First-principles data

We ran GGA-PBEsol on TiNb2Mo4Ag (C2/m) (remark: doubtful: the average over energy may be far from the value at the Fermi level itself, and can even change the other way) and found that its density of states within about 0.4 eV of the Fermi level is 1.013 states/eV per atom.
When a neutral V vacancy in NbVW (Imma) (36-atom cell) is calculated with r2SCAN meta-GGA, the density of states within about 0.4 eV of the Fermi level is 0.640 states/eV per atom.
When the Pt_Ir defect in RuIr (#141) (1 out of 16) is calculated with GGA-PBEsol, the density of states within about 0.4 eV of the Fermi level is 0.944 states/eV per atom.
We ran WC on Mg6InAl (#123) and found that its density of states within about 0.4 eV of the Fermi level is 0.420 states/eV per atom.